First-principles data

compound; space group; system; theory; result; experiment
NbO; Pm-3m; -; PBE; lowest zone-center optical phonon frequency (negative if imaginary) 146.4 cm^-1; -
Ba2SbNbO6; P4/mmm; -; MACE-MPA-0 (machine-learned potential); lowest zone-center optical phonon frequency (negative if imaginary) -130.2 cm^-1; -
PtAu2NiSi4; Pm; -; MACE-MPA-0 (machine-learned potential); lowest zone-center optical phonon frequency (negative if imaginary) 34.42 cm^-1; -
Al3InP4; P-43m; [001] axis strained by +1%, remaining dimensions unchanged; PBEsol; lowest zone-center optical phonon frequency (negative if imaginary) 92.80 cm^-1; -
MgCd2NiO4; P3m1; -; SevenNet-0 (machine-learned potential); lowest zone-center optical phonon frequency (negative if imaginary) 43.38 cm^-1; -
NaZnAs; P4/nmm; (001) in-plane biaxial strain of +2.25%; PBE; lowest zone-center optical phonon frequency (negative if imaginary) 38.51 cm^-1; -
Al2PAs; R3m; on the lattice of Ga2PAs; PBEsol; lowest zone-center optical phonon frequency (negative if imaginary) 82.90 cm^-1; -
sinoite (Si2N2O); -; -; PET-MAD-S 1.6+D3(BJ) (machine-learned potential); lowest zone-center optical phonon frequency (negative if imaginary) 178.9 cm^-1; -
rutile SnO2; P42/mnm; (001) in-plane biaxial strain of +0.5%; rigid-ion Morse (force field); lowest zone-center optical phonon frequency (negative if imaginary) 170.8 cm^-1; -
Al4PBi2Sb; Pmm2; -; PBEsol; lowest zone-center optical phonon frequency (negative if imaginary) 36.11 cm^-1; -
SnSi3C2Ge2; Pmm2; -; GFN1-xTB (tight binding); lowest zone-center optical phonon frequency (negative if imaginary) 73.18 cm^-1; -
Ba3SrO2Cl4; Cm; -; MACE-MPA-0 (machine-learned potential); lowest zone-center optical phonon frequency (negative if imaginary) -51.32 cm^-1; -
ScInAl2O6; P-3m1; under 3 GPa; PBEsol; "lowest zone-center optical phonon frequency (negative if imaginary) 111.1 cm^-1; mean high-frequency relative permittivity 4.005"; -
Ca2ZnAs2; I4/mmm; -; PBE+D3(BJ); lowest zone-center optical phonon frequency (negative if imaginary) 34.56 cm^-1; -
K2W3O9; P-3m1; -; PET-OMAD-S (machine-learned potential); lowest zone-center optical phonon frequency (negative if imaginary) 167.6 cm^-1; -
NbRuCoAl; P4mm; +2% uniaxial deformation along [001]; r2SCAN; lowest zone-center optical phonon frequency (negative if imaginary) 157.0 cm^-1; -
VAl; P4/mmm; with the lattice vectors of TiAl; SevenNet-l3i5 (machine-learned potential); lowest zone-center optical phonon frequency (negative if imaginary) 209.3 cm^-1; -
SrBaHf2O6; P4/mmm; -; CHGNet 0.3.0 (machine-learned potential); lowest zone-center optical phonon frequency (negative if imaginary) 53.30 cm^-1; -
BAs; -; freestanding sheet; r2SCAN; lowest zone-center optical phonon frequency (negative if imaginary) 198.1 cm^-1; -
In2GaAlS6; Cm; -; SevenNet-0 (machine-learned potential); lowest zone-center optical phonon frequency (negative if imaginary) 49.06 cm^-1; -
TaNbP2; Pmm2; -; MACE-MPA-0 (machine-learned potential); lowest zone-center optical phonon frequency (negative if imaginary) 106.0 cm^-1; -
InGaSe2; R3m; +1.5% uniaxial deformation along [1-100]; PET-OMAD-S+D3(BJ) (machine-learned potential); lowest zone-center optical phonon frequency (negative if imaginary) 41.66 cm^-1; -
Ge3Si; P-4m2; [001] axis strained by +2%, remaining dimensions unchanged; rev-vdW-DF2; lowest zone-center optical phonon frequency (negative if imaginary) 84.27 cm^-1; -
KLiTa2O6; Pmm2; -; PBEsol; lowest zone-center optical phonon frequency (negative if imaginary) 75.07 cm^-1; -
YCdSn2; Amm2; -; PET-MAD-S 1.6 (machine-learned potential); lowest zone-center optical phonon frequency (negative if imaginary) -25.19 cm^-1; -
Co3Pt2Cu2; I4/mmm; -; PET-OMat-S (machine-learned potential); lowest zone-center optical phonon frequency (negative if imaginary) 61.61 cm^-1; -
KLiZnS2; I-4m2; -; PBEsol; "lowest zone-center optical phonon frequency (negative if imaginary) 81.83 cm^-1; mean high-frequency relative permittivity 4.552; polarization-averaged long-wavelength refractive index 2.134; birefringence (ne − no) -0.169"; -
SnGe; C2/m; +1.5% biaxial strain in the (001) plane; PET-OMAD-S (machine-learned potential); lowest zone-center optical phonon frequency (negative if imaginary) 42.14 cm^-1; -
Cu2PbGeS4; I-4; (001) in-plane biaxial strain of -2.4%; PET-MAD-S 1.6 (machine-learned potential); lowest zone-center optical phonon frequency (negative if imaginary) 28.51 cm^-1; -
SnSi5C6; P3m1; -; PBE; lowest zone-center optical phonon frequency (negative if imaginary) 91.01 cm^-1; -
Na2CO3; C2/m; (001) in-plane biaxial strain of -1.5%; PBE; "lowest zone-center optical phonon frequency (negative if imaginary) -80.20 cm^-1; mean high-frequency relative permittivity 2.330; polarization-averaged long-wavelength refractive index 1.526"; unstrained Na2CO3 (C2/m): refractive index 1.535 (powder)
B2 PtAl; -; (001) in-plane biaxial strain of -1.5%; PET-OMAD-S (machine-learned potential); lowest zone-center optical phonon frequency (negative if imaginary) 220.8 cm^-1; -